DFT results

interstitial Sn in amorphous SiBCN containing 8% H (q = 0, average of the lowest-energy sites of the cells) was studied in DFT-r2SCAN (remark: the glass is a bond-switching model; the guest binds to a flaw of the glass in some cells), where its Bader charge of Sn equals 1.14 e and its net spin moment equals 0.0 μB. One impact of a neutral 25 eV F atom on (100)-oriented Si slab with a 2×1 reconstruction and every dimer atom singly terminated by Cl (θ = 0°, impact point 0.1 Å from the uppermost Si atom, impact parameter 0.75 Å to an Cl at +1.9 Å and 0.10 Å to an Si at 0 Å relative to the top, Ts = 0 K) was studied in r²SCAN molecular dynamics (remark: one trajectory, not a mean), where its greatest depth of the F (below the host's highest atom, negative above it) equals 0.59 Å, its closest approach of the projectile to any Cl atom equals 1.18 Å, its closest approach of the projectile to any Si atom equals 1.39 Å, its greatest recoil energy of any of the slab's Si atoms equals 2.72 eV and its greatest recoil energy of any of the slab's Cl atoms equals 10.18 eV. the reaction CH3OH* → CH3O* + H* on Ir(211) precovered with 1.6 (MeCp) per nm² (1.82 nm² cell) was studied in rev-vdW-DF2 (remark: this method missed its lab check on clean surfaces' barriers; any barrier to entering the layer is left out), where its energy of the transition state relative to the gas-phase reactant equals -0.35 eV. Within DFT-r2SCAN, B on Ga's site next to Sn on Ga's site in wurtzite GaN (P63mc) (charge +1, C1 symmetry, local vibrational mode: the 3rd highest of 7) (remark: may lie within the host's longitudinal optical band) is found to have a harmonic wavenumber of 756 cm-1 and a harmonic wavenumber (¹⁰B in place of ¹¹B at the defect's B) of 768 cm-1. Within B3LYP-D4/C-PCM with no outer waters, the neutral complex [Au(NH2OH)(OH)] in water (linear, singlet, ligand bound by 1 amine N, protonated at O on N; ligand, in any protonation state: hydroxylamine) is found to have a highest harmonic wavenumber of 3784 cm-1. Within LAK on r²SCAN geometries, an O atom (bonded to 3 In and 1 Ga; 2.72 Å from the defect) at an O vacancy holding one H (charge +1; as H on metal; the missing O was bonded to 3 In and 1 Ga; nearest metals Ga at 1.8 Å, In at 2.2 Å, In at 2.5 Å, In at 2.8 Å and In at 3.6 Å) in a-In–Ga–Zn–O with cation ratio In:Ga:Zn = 10:1:1 (remark: such values missed their lab check; a learned potential made the glass; the structure isn't a minimum in HSE06) is found to have a quadrupole coupling C_Q of ¹⁷O of -2.41 MHz. He at a vacancy trap on the Si sublattice of VSi2 (P6_222, no. 180) (helium with 7 Si and 5 V in its coordination shell) was studied in PBEsol on rescaled r²SCAN geometries (remark: not checked against measurements), where its binding energy of interstitial He to the vacancy (positive if they attract, without zero-point energy) equals 3.04 eV and its binding energy of interstitial He to the vacancy (positive if they attract, with zero-point energy from r2SCAN) equals 3.08 eV. Off-center Cl on the Pd site in PdSi (Pnma, no. 62) was studied in LAK + defect scattering theory (remark: not checked against measurements; only metastable, as the same atoms are lower as a pair), where its residual resistivity in the dilute limit (averaged over directions) equals 37.7 μΩ cm per at.%. Vacancy-mediated Be diffusion in PtAl2 (Fm-3m, no. 225) (on the Al sublattice, in a pair with one Al vacancy) was studied in DFT-r2SCAN, where its Bader charge of Be (in the lowest state) equals 1.50 e, its magnetic moment of Be (in the lowest state) equals 0 μB, its relaxation volume (in the lowest state) equals -11.0 Å³, its shortest Be-Pt distance (in the lowest state) equals 2.48 Å and its shortest Be-Al distance (in the lowest state) equals 2.89 Å. An O atom (bonded to 2 In and 2 Zn; 2.48 Å from the defect) at an O vacancy holding two H (charge +2; as one H on metal and a hydroxyl; the missing O was bonded to 2 In and 2 Zn; nearest metals In at 2.1 Å, Zn at 2.1 Å, Zn at 2.4 Å, In at 2.8 Å and Zn at 3.0 Å) in amorphous In-Zn oxide (In:Zn = 1:2) was studied in DFT-r2SCAN (remark: not checked against measurements; a learned potential made the glass; without the cell's charged background, about 0.2 eV higher per unit of positive charge; with the core hole its sign may differ), where its initial-state O 1s binding-energy shift (relative to its element's mean in the defect-free film) equals 0.26 eV and its initial-state O 1s binding-energy shift (relative to the same atom without the defect) equals 0.45 eV. Au on Si's site with added H near the interface of SiO2 on Si(001) (3.6 Å into the Si from interface 1) was studied in DFT-r2SCAN (remark: one site in one model; one charge is only metastable; not checked against measurements), where its transition level above valence band of Si (+1/0) equals -0.21 eV and its transition level above valence band of Si (-1/-2) equals 1.08 eV. A Ga atom (bonded to 4 O; to 5 O without the defect; 2.00 Å from the defect) at an O vacancy (charge 0; the missing O was bonded to 1 In, 1 Ga and 2 Zn; nearest metals In at 1.5 Å, Zn at 1.8 Å, Ga at 2.0 Å, Zn at 2.5 Å and Ga at 3.6 Å) in a-In–Ga–Zn–O with cation ratio In:Ga:Zn = 1:3:2 was studied in DFT-r2SCAN (remark: not checked against measurements; a learned potential made the glass; with the core hole its sign may differ), where its initial-state Ga 1s binding-energy shift (relative to its element's mean in the defect-free film) equals -0.08 eV and its initial-state Ga 1s binding-energy shift (relative to the same atom without the defect) equals 0.50 eV. the reaction of Si(OCH3)2(OH)2 with H2O to form Si(OCH3)(OH)3 and CH3OH in the gas phase was studied in ωB97M-V//ωB97X-D3(BJ) (remark: this method missed its lab check on activation energies), where its activation enthalpy at 298 K (from separated reactants, singlet path) equals 73.6 kJ/mol. The reaction H2S(g) → SH* + H* (dissociative adsorption; SH goes to the Ga atom and H to the Sb atom) at two bonded surface atoms (bare Ga and bare Sb) on clean GaSb(110) surface (periodic surface cell, 1.58 nm²) was studied in ωB97M-V//r²SCAN+rVV10 (remark: r2SCAN+rVV10 missed its lab check on barriers), where its activation barrier (from the adsorbed state) equals 1.28 eV, its transition-state energy (relative to the separated reactants) equals 0.56 eV and its reverse barrier equals 1.35 eV. Within rev-vdW-DF2, an ordered monolayer of the thiol C4H10S (R-SH → RS* + ½ H2, R = butyl) on pristine Re(0001) (coverage 3.81 molecules nm⁻², 1 per surface cell) (remark: not checked against measurements) is found to have a reaction energy per molecule (from the uncoated surface and the gas, negative if favourable) of -2.29 eV, a reaction energy per area (from the uncoated surface and the gas, negative if favourable) of -8.7 eV/nm² and a work function of the uncoated surface of 5.29 eV. the reaction MoO2Cl2* → MoO2Cl* + Cl* on Si-terminated tetragonal MoSi2(112) precovered with 6.5 CH3 per nm² (1.24 nm² cell) was studied in harmonic transition-state theory on RPBE//rev-vdW-DF2 (remark: the surface itself rearranges; the layer rearranges into a higher form than its reference, and a lower one may exist; it may split as it lands; the layer has a lower arrangement that the search missed; may include a further rebuilding of the surface; may be too fast, as any rise to the separated fragments isn't counted), where its log10 of the forward rate constant in s⁻¹ (200 °C) equals 11.3, its log10 of the forward rate constant in s⁻¹ (300 °C) equals 11.6 and its log10 of the forward rate constant in s⁻¹ (400 °C) equals 11.8. Within DFT-HSE06, a substitutional Ru impurity at the In site in InP (spin-polarized, total moment 0 μB at charge state +1 and 1 μB at charge state 0) (remark: such values missed their lab check) is found to have a relaxation energy (charge +1, from the geometry of charge 0) of 0.19 eV, a Huang Rhys factor (charge +1, from the geometry of charge 0) of 12, an effective phonon energy (charge +1, along the +1/0 configuration coordinate) of 15 meV, a relaxation energy (charge 0, from the geometry of charge +1) of 0.20 eV, a Huang Rhys factor (charge 0, from the geometry of charge +1) of 12 and an effective phonon energy (charge 0, along the +1/0 configuration coordinate) of 15 meV. Within DFT-HSE06, diffusion of interstitial Al in zincblende BAs (path: the lowest for long-range travel, charge +3) (remark: not checked against measurements) is found to have a migration barrier of 2.21 eV, a migration volume (positive if pressure raises the barrier) of 4.2 Å³, a slope of the migration barrier with tensile biaxial strain in the (001) plane of -58 meV/%, a slope of the migration barrier with tensile strain under uniaxial stress along [110] (minimum over orientations) of -59 meV/% and a slope of the migration barrier with tensile strain under uniaxial stress along [110] (maximum over orientations) of 2 meV/%. A substitutional Sc impurity at the Zr site complexed with a substitutional Nb impurity at the Zr site in monoclinic ZrO2 (charge +1, spin 1/2, about C1 symmetry, nucleus: O with 3 Zr at 2.04 to 2.18 Å, 2.87 Å from the atom with the most spin) was studied in r²SCAN on HSE06 geometries (remark: a lower, rearranged state exists), where its quadrupole coupling eQVzz/h of ¹⁷O equals -1.07 MHz and its net spin on the atom (in its Voronoi cell) equals 0.044 electrons. An O atom (bonded to 2 In and 2 Zn; 2.99 Å from the defect) at an O vacancy holding one H (charge +1; as H on metal; the missing O was bonded to 2 Ga and 1 Zn; nearest metals Ga at 1.7 Å, Zn at 2.2 Å, Ga at 2.9 Å, Ga at 3.0 Å and Zn at 3.3 Å) in a-In–Ga–Zn–O with cation ratio In:Ga:Zn = 1:2:1 was studied in DFT-r2SCAN (remark: not checked against measurements; a learned potential made the glass; includes a lasting rearrangement of the glass; without the cell's charged background, about 0.2 eV higher per unit of positive charge; with the core hole its sign may differ), where its initial-state O 1s binding-energy shift (relative to its element's mean in the defect-free film) equals -0.02 eV and its initial-state O 1s binding-energy shift (relative to the same atom without the defect) equals 0.18 eV. heavily germanium-doped BAs (F-43m, 1.1×10²¹ dopant atoms/cm³ on 3.12% of the boron sites) (periodic charge-neutral doping, pristine r2SCAN lattice constants, SOC not included) was studied in LAK on r²SCAN geometries (remark: the same calculation in HSE06 missed its lab check), where its Fermi level above the valence band edge equals 1.898 eV, its optical effective mass of the electrons equals 0.389 m_e and its unscreened plasma energy equals 2.01 eV. The aluminum vacancy in the core of the 30° Al-core Shockley partial in AlAs (F-43m, no. 216) (Burgers vector 1/6⟨112⟩, line along ⟨110⟩, glide plane (111), core structure: glide set, with its core atoms paired along the line, one defect per 16.1 Å of line) was studied in DFT-r2SCAN (remark: not checked against measurements; includes the potential of a charged line, which depends on the cell), where its transition level above the bulk valence band (+1/-1, at the core) equals 1.10 eV. A N antisite on the B site complexed with a substitutional Al impurity at the B site in h-BN (P6_3/mmc, no. 194) (C1-symmetric configuration, charge +2, at the experimental lattice) was studied in DFT-r2SCAN, where its mean distance from N to 2 N neighbours (for the defect's N) equals 1.324 Å and its net spin moment equals 0 μB. Within PBEsol + Landauer transport, Ni substituting for Al at the Σ3 (111)[1-10] symmetric tilt grain boundary in CsCl-type RuAl (solute coverage 3.24 atoms/nm²) (remark: the same calculation in r2SCAN missed its lab check on pure metals' clean boundaries; may not be converged; its magnetic state is unsure) is found to have a specific resistance of one spin channel alone (spin up) of 3.74 fΩ m² and a specific resistance of one spin channel alone (spin down) of 3.74 fΩ m². Within r²SCAN-D4//ωB97X-D3(BJ), dissociative electron capture by gaseous LaCl2(NiPr2) to give LaCl(NiPr2) + Cl⁻ (remark: not checked against measurements) is found to have a thermochemical threshold energy at 0 K of 1.71 eV. RuCp2 adsorbed on bare amorphous HfO2 (not dissociated, surface concentration 0.84E14 cm-2) was studied in rev-vdW-DF2//r²SCAN+rVV10 (remark: not checked against measurements; one small patch, and a learned potential made the glass), where its adsorption energy (negative if bound) equals -0.94 eV. Within PBE0-D3(BJ)//ωB97X-D3(BJ), an intermediate of the gas-phase ligand exchange Pt(CH3)2(cod) + SiH2Cl2 → PtH(CH3)(cod) + SiHCl2CH3 (singlet, whose only reacting bonds are the old Pt-C and the new Pt-H; cod: 1,5-cyclooctadiene) (remark: not checked against measurements) is found to have an enthalpy at 298 K relative to the separated reactants of -22.2 kJ/mol. Within r²SCAN molecular dynamics, the recoil ejection of SO2 from the surface of monolayer of MoS2, then modified (added O: 5.7 per nm²) (kick along the outward normal to the group SO2 as a whole, which has 2 S-O and 1 S-Mo bonds to the surface and whose S lies 1.18 Å below the highest atom, 1.40 nm² cell at 0 K, one trajectory after a recoil of 3.316 eV, the departing fragment being the kicked atoms with any ligands that hung on them, less any that have broken away) (remark: may be off, as the trajectory didn't conserve energy well) is found to have a rise of the departing fragment (at 18.86 fs) of 0.52 Å, a rise of the departing fragment (at 51.03 fs) of 1.00 Å, a rise of the departing fragment (at 102.03 fs) of 1.53 Å and a rise of the departing fragment (at 153.03 fs) of 2.00 Å. A surface Ni atom (bonded to 6 Si, and to Ti of the adsorbate; 1.3 Å below the adsorbate-free surface's top heavy atom; one of 2 alike) beside reacted TiI4 (split into I2Ti (on Ni and Si), I (on Si) and I (on Ni)) on bare, unpassivated NiSi(010) (space group No. 62, Pnma setting, b shortest) (adsorbate coverage of 0.89 per nm²) was studied in r²SCAN ΔSCF on r²SCAN+rVV10 geometries (remark: its lab check passed, but had no case like this; the thin slab distorts; the surface is metastable, as it has a lower form; its calibration, in a metal, may not carry over; other products may be lower), where its core-level Ni 2p3/2 binding energy (from the Fermi level, calibrated to one measured line) equals 853.21 eV. the reactant complex (RC) for ReCl5 + (CH3)3CNH2 → Re((CH3)3CNH)Cl4 + HCl (protolysis, gas phase) (on the triplet surface) was studied in ωB97X-D3(BJ) (ωB97X-V for some structures), where its entropy at 298 K and 1 bar relative to the separated reactants equals -182.9 J/(mol K). Within HSE06 on r²SCAN geometries, an O atom (bonded to 4 In; 3.81 Å from the defect) at an O vacancy holding one H (charge -1; as H on metal; the missing O was bonded to 4 In; nearest metals In at 1.6 Å, In at 2.0 Å, In at 2.3 Å, In at 2.7 Å and In at 3.8 Å) in amorphous In-Ga-Zn oxide (In:Ga:Zn = 4:1:1) (remark: such values missed their lab check; a learned potential made the glass; it may ionize in a larger cell; metals trap two of the electrons, and in HSE06 such forms are almost never as stable as charge +1) is found to have a quadrupole coupling C_Q of ¹⁷O of -1.74 MHz. InSb (F-43m) with Se replacing 1.56% of the Sb atoms (2.3×10²⁰ cm⁻³) (neutral dopants in a periodic supercell, lattice constants fixed at the undoped r2SCAN+rVV10 values, without SOC) was studied in LAK on r²SCAN geometries (remark: not checked against measurements), where its number of free electrons per dopant equals 1.